Calculated properties

Crystal & Symmetry & Case & Theory & Result \\
\hline
WPt2Ni & - & (100) film, about 10 Å thick ({110} on the underlying tetragonal axes) & PBEsol+DMFT & largest lasting moment of a d shell in the paramagnet 0.110 μB; largest instantaneous moment of a d shell 1.041 μB; mass enhancement of the quasiparticles 1.147 \\
NiRh$_4$Sr$_2$Sb$_3$ & C222, no. 21 & substitutional Pt impurity at the Rh site (Pt$_{\mathrm{Rh}}$) (site 2 of 3), site fraction 1/12 & PBEsol+DMFT & largest lasting moment of a d shell in the paramagnet 0.468 μB; largest instantaneous moment of a d shell 1.154 μB \\
iron(II) niobate (FeNb$_2$O$_6$) & C2/m, no. 12 & - & PBEsol+DMFT & largest lasting moment of a d shell in the paramagnet 3.863 μB; largest instantaneous moment of a d shell 3.885 μB \\
Co$_3$IrRu$_3$ & P3m1, no. 156 & - & PBEsol+DMFT & largest lasting moment of a d shell in the paramagnet 0.956 μB; largest instantaneous moment of a d shell 1.690 μB \\
wolframite indium tantalate & P2/c, no. 13 & substitutional Mo impurity at the Ta site (Mo$_{\mathrm{Ta}}$), site fraction 1/4 & PBEsol+DMFT & largest lasting moment of a d shell in the paramagnet 0.859 μB; largest instantaneous moment of a d shell 1.616 μB \\
rhombohedral BiFeO3 & R3c & B substituting for Fe, 1 in 8 & PBEsol+DMFT & largest lasting moment of a d shell in the paramagnet 4.697 μB; largest instantaneous moment of a d shell 4.724 μB \\
spinel Co$_2$LiO$_4$ & - & neutral Co antisite on the Li site (Co$_{\mathrm{Li}}$), 28-atom simulation cell & PBEsol+DMFT & largest lasting moment of a d shell in the paramagnet 2.773 μB; largest instantaneous moment of a d shell 2.822 μB \\
Fe$_2$BaH$_6$ & - & film with its surfaces parallel to the (10$\bar{1}$1) planes, film thickness ~9 Å, plane indexed on the ordered lattice, F replacing the outermost H atoms & PBEsol+DMFT & largest lasting moment of a d shell in the paramagnet 3.125 μB; largest instantaneous moment of a d shell 3.250 μB \\